First-principles data

1. monoclinic Sc4Ni2InGe4 (C2/m): r²SCAN Ni–Ge nearest-neighbor distance 2.36 Å, Sc–Ge nearest-neighbor distance 2.76 Å, In–Ge nearest-neighbor distance 2.80 Å
2. Ag6GeO4(SeO4) (I41/amd): r²SCAN mean atoms-in-molecules (AIM) charge on Ag 0.62 e, mean atoms-in-molecules (AIM) charge on Ge 2.40 e, mean atoms-in-molecules (AIM) charge on Se 2.91 e, mean atoms-in-molecules (AIM) charge on O -1.13 e
3. monoclinic Ag3Sc(AsO4)2 (C2/m): r²SCAN Pugh's ductility index (B/G) 5.37, longitudinal speed of sound 4.65 km/s, shear sound velocity 1.80 km/s, vm 2.04 km/s, characteristic Debye temperature Θ 255 K, minimum lattice contribution to the thermal conductivity 0.81 W m-1 K-1
4. orthorhombic ordered K1.5Na0.5Te (Ibam): r2SCAN + SOC valence-band spin splitting 0.00 meV, valence-band spin-splitting strength αv 0.00 eV Å, spin-orbit-induced spin splitting in the conduction band 0.00 meV, spin-splitting coefficient αCB 0.00 eV Å
5. triclinic RaCdP2O7 (P-1): r²SCAN formation energy relative to the convex hull 0.0 meV per atom, cohesive energy 5.22 eV per atom, mass density 5.48 g/cc, energy of formation including the spin-orbit interaction -2.563 eV per atom
6. monoclinic C8H7Co2O6P (Cc): r2SCAN+rVV10 shifted to the HSE06 gap refractive index along the b axis at 589 nm 1.73, principal refractive index at 589 nm (axis inclined 22° to c) 1.77, refractive index at 589 nm in a direction 19° from the a axis 1.84
7. RbLiTl2Se2 (Pmc21): r2SCAN+rVV10 Li–Se nearest-neighbor distance 2.49 Å, Tl–Se nearest-neighbor distance 3.03 Å, Rb–Se nearest-neighbor distance 3.34 Å
8. tetragonal La2In8Al (P4/mmm): r²SCAN lightness in the CIE L*a*b* color space 88, a* (CIELAB colour) 0.00, yellowness (b*) 5, C*ab 5
9. orthorhombic Sr4CoNbO8 (Cmmm): r2SCAN+U pressure coefficient of the band gap dE_g/dP 31.8 meV/GPa, computed ∂Eg/∂(ln V) -4.45 eV, computed dE_g^dir/d ln V -4.45 eV, bulk modulus (K) 140 GPa
10. orthorhombic V5Sn (Cmmm): r²SCAN avg. Bader vol. (V) 13.3 Å3, avg. Bader vol. (Sn) 21.4 Å3
11. cotunnite-type CaH2 (Pnma): r²SCAN elastic constant C11 93.2 GPa, elastic constant C12 19.3 GPa, elastic constant C13 23.1 GPa, elastic constant C22 99.7 GPa, elastic constant C23 30.5 GPa, elastic constant C33 103 GPa
12. tetragonal HfTiZnAl (P4mm): r²SCAN Ti NQCC (absolute value) 8.76 MHz, highest zero-field quadrupole resonance frequency of the Ti nuclei 1.88 MHz, Vzz(Zn) -4.59 ×10²¹ V/m², asymmetry parameter η of the Zn EFG tensor 0.00, Zn NQCC (absolute value) 13.5 MHz, highest zero-field quadrupole resonance frequency of the Zn nuclei 4.06 MHz